According to r2SCAN + Boltzmann transport with a constant relaxation time, intermetallic Ti2Cd (I4/mmm) (r2SCAN-relaxed structure) (remark: this method missed its lab check on Hall coefficients for a constant mean free path; a component's sign depends on the scattering that is assumed) has a 295 K ordinary Hall coeff. (low field, B along a, − for electrons, + for holes) of 8.64 ×10⁻¹⁰ m³/C, a normal Hall coefficient at 295 K in a weak magnetic field parallel to c (negative for n-type conduction) of 1.78 ×10⁻¹⁰ m³/C and an ordinary Hall coefficient R0 in the weak-field limit at 295 K, averaged over directions (negative for electron-like carriers) of 6.36 ×10⁻¹⁰ m³/C.
According to r2SCAN + Boltzmann transport with a constant relaxation time, Heusler Pd2HfAl (Fm-3m) (r2SCAN-relaxed structure) (remark: this method missed its lab check on Hall coefficients for a constant mean free path; the lattice has imaginary phonons at 295 K in one or more functionals) has a low-field Hall coefficient R0 at T = 295 K of 0.329 ×10⁻¹⁰ m³/C.
At the LAK + Boltzmann transport with a constant relaxation time level, Nb2Te3 (niobium telluride) (C2/m) (r2SCAN-optimized geometry with lattice parameters b < c < a) (remark: the same calculation in r2SCAN missed its lab check on Hall coefficients for a constant mean free path; without dispersion, so weakly bound layers or chains may lie too far apart; the mean Hall coefficient's sign depends on the scattering that is assumed; so anisotropic that a polycrystal's value can lie far from the mean) shows an ordinary Hall coefficient R0 in the weak-field limit at 295 K, averaged over directions (negative for electron-like carriers) of -6.44 ×10⁻¹⁰ m³/C.
At the RPBE + Boltzmann transport with electron-phonon scattering level, CsCl-type YTl (Pm-3m) (remark: the same calculation in r2SCAN missed its lab check on Hall coefficients for a constant mean free path) shows a low-field Hall coefficient R0 at T = 295 K of -5.26 ×10⁻¹⁰ m³/C and a phonon-limited μH(295 K) of 15 cm² V⁻¹ s⁻¹.
At the PBEsol + Boltzmann transport with a constant relaxation time level, Y2CdGe2 (yttrium cadmium germanide) (P4/mbm) (r2SCAN-relaxed structure) (remark: the same calculation in r2SCAN missed its lab check on Hall coefficients for a constant mean free path; a component's sign depends on the scattering that is assumed) shows a 295 K ordinary Hall coeff. (low field, B along a, − for electrons, + for holes) of -0.439 ×10⁻¹⁰ m³/C, a normal Hall coefficient at 295 K in a weak magnetic field parallel to c (negative for n-type conduction) of 21.2 ×10⁻¹⁰ m³/C and an ordinary Hall coefficient R0 in the weak-field limit at 295 K, averaged over directions (negative for electron-like carriers) of 6.77 ×10⁻¹⁰ m³/C.
According to LAK + Boltzmann transport with a constant mean free path, intermetallic Nb3Be2 (P4/mbm) (r2SCAN-relaxed structure) (remark: the same calculation in r2SCAN missed its lab check) has a 295 K ordinary Hall coeff. (low field, B along a, − for electrons, + for holes) of 1.29 ×10⁻¹⁰ m³/C, a normal Hall coefficient at 295 K in a weak magnetic field parallel to c (negative for n-type conduction) of 3.96 ×10⁻¹⁰ m³/C and an ordinary Hall coefficient R0 in the weak-field limit at 295 K, averaged over directions (negative for electron-like carriers) of 2.18 ×10⁻¹⁰ m³/C.
At the PBEsol + Boltzmann transport with a constant relaxation time level, TaSiAs (P4/nmm) (r2SCAN-relaxed structure) (remark: the same calculation in r2SCAN missed its lab check on Hall coefficients for a constant mean free path; the mean Hall coefficient's sign depends on the scattering that is assumed) shows a 295 K ordinary Hall coeff. (low field, B along a, − for electrons, + for holes) of -2.93 ×10⁻¹⁰ m³/C, a normal Hall coefficient at 295 K in a weak magnetic field parallel to c (negative for n-type conduction) of -4.54 ×10⁻¹⁰ m³/C and an ordinary Hall coefficient R0 in the weak-field limit at 295 K, averaged over directions (negative for electron-like carriers) of -3.47 ×10⁻¹⁰ m³/C.
According to PBEsol + Boltzmann transport with a constant relaxation time, LaNi2Si (lanthanum nickel silicide) (R-3m) (r2SCAN-relaxed structure) (remark: the same calculation in r2SCAN missed its lab check on Hall coefficients for a constant mean free path; so anisotropic that a polycrystal's value can lie far from the mean) has a 295 K ordinary Hall coeff. (low field, B along a, − for electrons, + for holes) of 1.47 ×10⁻¹⁰ m³/C, a normal Hall coefficient at 295 K in a weak magnetic field parallel to c (negative for n-type conduction) of 2.73 ×10⁻¹⁰ m³/C and an ordinary Hall coefficient R0 in the weak-field limit at 295 K, averaged over directions (negative for electron-like carriers) of 1.89 ×10⁻¹⁰ m³/C.